| Crystal | Symmetry | Functional | Result |
|---|---|---|---|
| Na3YF6 | P-1 | r2SCAN meta-GGA | formation energy -3.6 eV per atom |
| CaNb2O11P2 | C2/c, No. 15 | Boltzmann equation in r2SCAN | share of the lattice thermal conductivity that is tunnelling between modes at 300 K by the Boltzmann equation in r2SCAN 24 %; mean lattice thermal conductivity at 300 K by the Boltzmann equation in r2SCAN 2.90 W/(m K); ratio of the lattice thermal conductivity in r2SCAN at 300 K in the best direction to that in the worst 1.7; lattice thermal conductivity in r2SCAN at 300 K in the worst direction 2.10 W/(m K); mean width of the phonons, as a share of their frequency, in r2SCAN at 300 K 2.6 % |